CuHPO4 in R-3 by HSE06 -> calculated minimum direct energy gap 4.22 eV
CaPdGaSn in R3m by r²SCAN -> CIELAB lightness L* 76, CIELAB a* 3, CIELAB b* 11, CIELAB chroma C* 11
Sc3NpS6 in P21/m by r²SCAN -> total magnetic moment per atom 0.4 μB per atom
Fe19Ge12 in C2 by r²SCAN -> volume magnetization μ0M 1.30 T, spin polarization ratio at the Fermi level -35 %
Y2CuGa5 in I4mm by r²SCAN -> average Y Bader charge 1.55 e, average Cu Bader charge -0.50 e, average Ga Bader charge -0.52 e
ScHfAu2Ga2 in P-6m2 by r²SCAN -> nearest-neighbour bond length d(Au–Ga) 2.56 Å, nearest-neighbour bond length d(Sc–Ga) 2.88 Å, nearest-neighbour bond length d(Hf–Au) 2.90 Å
ZnRhF7 in Imma by r²SCAN -> mean local plus induced spin moment per Rh atom 2 Bohr magnetons
Ba2MgIrO6 in Fm-3m by r²SCAN -> splitting between the top valence band and the next same-spin band 0.29 eV
Ag2AlGeTe4 in Pmn21 by HSE06 -> calculated electronic band gap Eg with SOC included 0.00 eV
Na2Mn2CrO6 in C2 by r2SCAN+U -> volume magnetization μ0M 0.19 T
K2TeBr2Cl4 in I4/m by r2SCAN+rVV10 -> E_above_hull 4 meV atom⁻¹, atomisation energy per atom 2.79 eV per atom, mass density 3.17 g/cm³, E_form (SOC) -1.389 eV per atom
NaNpSn2Cl8 in P-1 by r2SCAN+rVV10 -> nearest-neighbour bond length d(Sn–Cl) 2.57 Å, nearest-neighbour bond length d(Np–Cl) 2.74 Å, nearest-neighbour bond length d(Na–Cl) 2.77 Å
Sc5Ir6Zn in Immm by r²SCAN -> scandium 3d density of states at the Fermi energy per eV per scandium atom 0.28, iridium 5d density of states at the Fermi energy per eV per iridium atom 0.16, zinc 3d density of states at the Fermi energy per eV per zinc atom 0.013
AgCrO2F2 in P21/m by r2SCAN+U shifted to the HSE06 gap -> static refractive index n(0) 2.50, ion-clamped dielectric constant 6.25, index of refraction n for 589 nm light 3.43, long-wavelength birefringence 1.120, birefringence value (Δn) at λ = 589 nm 2.411, direct optical absorption onset E_onset at 1 μm⁻¹ 1.90 eV
C15H18N4 in P-1 by r2SCAN+rVV10 -> volume per atom 9 Å3/atom
NaCuCrS3 in P21/m by r²SCAN -> free-carrier plasma frequency 1.68 eV, rms band velocity at the Fermi level 2.50 ×10⁵ m/s, product of resistivity and mean free path 46.5 ×10⁻¹⁶ Ω m², minimum unscreened plasma frequency 0.40 eV, maximum plasma frequency 2.63 eV, ρλ product along the best axis 19.4 ×10⁻¹⁶ Ω m²